First-principles data

Calculations on SiH₃SiH* dissociation to SiH₃* + SiH* on Si-terminated TiSi₂ (C54) (111) with rev-vdW-DF2 (remark: the saddle has no imaginary mode on a rigid slab) yield a transition-state Si–Si bond length for the bond being broken of 2.60 angstrom, a net Bader charge of the adsorbate at the transition state of -0.45 e and a zero-point energy correction to the forward activation energy of -0.06 eV.